Task: estimate the PBE0-D3(BJ)//ωB97X-D3(BJ) result for the dissociative attachment process e + SO2Br2 → Br⁻ + SO2Br in the gas phase (remark: not checked against measurements).
Answer: thermodynamic threshold energy at 0 K -1.40 eV

Q: What does B2GP-PLYP-D3(BJ)//ωB97X-D3(BJ) give for dissociative ionization of gaseous C2H3 into C2H2 + H⁺ + 2 e⁻ by electron impact (parent molecule: vinyl radical) (remark: not checked against measurements)?
A: The thermodynamic threshold energy at 0 K is 15.03 eV.

Task: estimate the CCSD(T)//ωB97X-D3(BJ) result for the gas-phase ion-pair dissociation e⁻ + CrO2F → CrO2⁺ + F⁻ + e⁻ (remark: not checked against measurements; some of this molecule's thresholds have a large triples correction; spin-contaminated).
Answer: thermodynamic threshold energy at 0 K 11.07 eV

Task: estimate the B2GP-PLYP-D3(BJ)//ωB97X-D3(BJ) result for the gas-phase ion-pair formation e⁻ + CuH(acac) → Cu(acac)⁺ + H⁻ + e⁻ (acac: acetylacetonato) (remark: not checked against measurements).
Answer: thermodynamic threshold energy at 0 K 9.09 eV

Task: estimate the ωB97M-V//ωB97X-D3(BJ) result for dissociative electron attachment to gas-phase LaBr2(NH2) yielding LaBr(NH2)⁻ + Br (remark: not checked against measurements).
Answer: thermodynamic threshold energy at 0 K 3.79 eV

Q: What does ωB97M-V//ωB97X-D3(BJ) give for the gas-phase dissociative ionization e⁻ + SiH2Et → SiHEt⁺ + H + 2 e⁻ (remark: not checked against measurements)?
A: The thermodynamic threshold energy at 0 K is 10.81 eV.

Q: What does B2GP-PLYP-D3(BJ)//ωB97X-D3(BJ) give for the gas-phase ion-pair formation e⁻ + SnF4(NCMe) → SnF3(NCMe)⁺ + F⁻ + e⁻ (NCMe: acetonitrile) (remark: not checked against measurements)?
A: The thermodynamic threshold energy at 0 K is 8.76 eV.

Q: What does PBE0-D3(BJ)//ωB97X-D3(BJ) give for the gas-phase dissociative electron attachment e⁻ + SiH3(NEt2) → SiH3 + NEt2⁻ (remark: not checked against measurements)?
A: The thermodynamic threshold energy at 0 K is 2.96 eV.

Q: What does r²SCAN-D4//ωB97X-D3(BJ) give for the gas-phase dissociative ionization e⁻ + Sn(tBu)(NMe2)2 → Sn(NMe2)2 + tBu⁺ + 2 e⁻ (remark: not checked against measurements)?
A: The thermodynamic threshold energy at 0 K is 7.25 eV.

Task: estimate the ωB97M-V//ωB97X-D3(BJ) result for electron ionization of gaseous AsS with loss of a neutral sulfur atom to leave As⁺ + 2e⁻ (remark: not checked against measurements; an atom's spin-orbit lowering may be too small).
Answer: thermodynamic threshold energy at 0 K 13.59 eV

Task: estimate the r²SCAN-D4//ωB97X-D3(BJ) result for the gas-phase DEA pathway of Pt(C2H4)(CO)3 with Pt(C2H4)(CO)2⁻ as the ionic fragment and CO as the neutral fragment (remark: not checked against measurements).
Answer: thermodynamic threshold energy at 0 K -0.24 eV

Task: estimate the PBE0-D3(BJ)//ωB97X-D3(BJ) result for the gas-phase dissociative ionization e⁻ + AlH(SMe) → AlH⁺ + SMe + 2 e⁻ (remark: not checked against measurements).
Answer: thermodynamic threshold energy at 0 K 10.64 eV

Task: estimate the PBE0-D3(BJ)//ωB97X-D3(BJ) result for the gas-phase dissociative ionization e⁻ + ZrCl3(NEtMe) → ZrCl3 + NEtMe⁺ (rearranged) + 2 e⁻ (remark: not checked against measurements).
Answer: thermodynamic threshold energy at 0 K 9.05 eV

Q: What does PBE0-D3(BJ)//ωB97X-D3(BJ) give for the gas-phase ion-pair formation e⁻ + Ag(allyl) → Ag⁺ + allyl⁻ + e⁻ (remark: not checked against measurements)?
A: The thermodynamic threshold energy at 0 K is 8.37 eV.

Task: estimate the B2GP-PLYP-D3(BJ)//ωB97X-D3(BJ) result for the gas-phase ion-pair formation e⁻ + SnMe2(NH2) → SnMe2⁺ + NH2⁻ + e⁻ (remark: not checked against measurements).
Answer: thermodynamic threshold energy at 0 K 9.07 eV

Task: estimate the B2GP-PLYP-D3(BJ)//ωB97X-D3(BJ) result for the gas-phase ion-pair formation e⁻ + Ru(OAc)2 → Ru(OAc)⁺ + OAc⁻ + e⁻ (remark: not checked against measurements).
Answer: thermodynamic threshold energy at 0 K 8.75 eV

Task: estimate the B2GP-PLYP-D3(BJ)//ωB97X-D3(BJ) result for dissociative ionization of gaseous (CH2SiH3)2 into SiH3CH2CH2SiH2 + H⁺ + 2 e⁻ by electron impact (parent molecule: 1,4-disilabutane) (remark: not checked against measurements).
Answer: thermodynamic threshold energy at 0 K 17.41 eV

Q: What does PBE0-D3(BJ)//ωB97X-D3(BJ) give for the gas-phase dissociative electron attachment e⁻ + B(allyl)Me2 → BMe2 + allyl⁻ (remark: not checked against measurements)?
A: The thermodynamic threshold energy at 0 K is 3.15 eV.

Q: What does r²SCAN-D4//ωB97X-D3(BJ) give for the gas-phase dissociative electron attachment e⁻ + iPrCpH → C5H5⁻ (SMILES [C]1=CC=CC1) + iPr (parent molecule: 1-isopropylcyclopentadiene) (remark: not checked against measurements)?
A: The thermodynamic threshold energy at 0 K is 2.99 eV.

Q: What does ωB97M-V//ωB97X-D3(BJ) give for the gas-phase dissociative electron attachment e⁻ + PhOMe → Ph⁻ + OCH3 (parent molecule: anisole) (remark: not checked against measurements)?
A: The thermodynamic threshold energy at 0 K is 3.17 eV.

Task: estimate the r²SCAN-D4//ωB97X-D3(BJ) result for the dissociative attachment process e + NbOCl3 → O⁻ + NbCl3 in the gas phase (remark: not checked against measurements).
Answer: thermodynamic threshold energy at 0 K 6.18 eV

Q: What does B2GP-PLYP-D3(BJ)//ωB97X-D3(BJ) give for dissociative ionization of gaseous ScF2 into ScF + F⁺ + 2 e⁻ by electron impact (remark: not checked against measurements)?
A: The thermodynamic threshold energy at 0 K is 23.87 eV.

Task: estimate the PBE0-D3(BJ)//ωB97X-D3(BJ) result for the gas-phase ion-pair formation e⁻ + Fe(CO)3(NH3) → Fe(CO)3⁻ + NH3⁺ + e⁻ (remark: not checked against measurements; a ground state's spin is unsure).
Answer: thermodynamic threshold energy at 0 K 9.68 eV

Q: What does CCSD(T)//ωB97X-D3(BJ) give for the EI fragmentation MnH(CO) + e⁻ → [CO]⁺ + MnH + 2e⁻ (gas phase) (remark: not checked against measurements; spin-contaminated; a ground state's spin is unsure)?
A: The thermodynamic threshold energy at 0 K is 14.48 eV.

Q: What does r²SCAN-D4//ωB97X-D3(BJ) give for the gas-phase dissociative ionization e⁻ + OsOF4 → OsOF3⁺ + F + 2 e⁻ (remark: not checked against measurements)?
A: The thermodynamic threshold energy at 0 K is 14.16 eV.

Q: What does CCSD(T)//ωB97X-D3(BJ) give for dissociative electron attachment to gas-phase SnFI yielding SnF⁻ + I (remark: not checked against measurements)?
A: The thermodynamic threshold energy at 0 K is 1.63 eV.

Task: estimate the ωB97M-V//ωB97X-D3(BJ) result for the gas-phase ion-pair formation e⁻ + SiMe3(acac) → SiMe3⁺ + acac⁻ + e⁻ (acac: acetylacetonato) (remark: not checked against measurements).
Answer: thermodynamic threshold energy at 0 K 7.62 eV

Task: estimate the B2GP-PLYP-D3(BJ)//ωB97X-D3(BJ) result for dissociative electron attachment to gas-phase C2H5Br yielding C2H5⁻ + Br (parent molecule: bromoethane) (remark: not checked against measurements).
Answer: thermodynamic threshold energy at 0 K 3.22 eV

Q: What does ωB97M-V//ωB97X-D3(BJ) give for the gas-phase dissociative electron attachment e⁻ + RhMeCl2 → RhCl2 + CH3⁻ (remark: not checked against measurements; a ground state's spin is unsure)?
A: The thermodynamic threshold energy at 0 K is 1.80 eV.

Q: What does r²SCAN-D4//ωB97X-D3(BJ) give for the gas-phase dissociative ionization e⁻ + MoF5(NHtBu) → MoF4(NHtBu)⁺ + F + 2 e⁻ (remark: not checked against measurements)?
A: The thermodynamic threshold energy at 0 K is 11.96 eV.

Q: What does PBE0-D3(BJ)//ωB97X-D3(BJ) give for the gas-phase dissociative ionization e⁻ + Mo(CO) → Mo⁺ + CO + 2 e⁻ (remark: not checked against measurements)?
A: The thermodynamic threshold energy at 0 K is 7.76 eV.

Q: What does B2GP-PLYP-D3(BJ)//ωB97X-D3(BJ) give for the gas-phase ion-pair formation e⁻ + SiCl3(NEt2) → SiCl2(NEt2)⁺ + Cl⁻ + e⁻ (remark: not checked against measurements)?
A: The thermodynamic threshold energy at 0 K is 7.61 eV.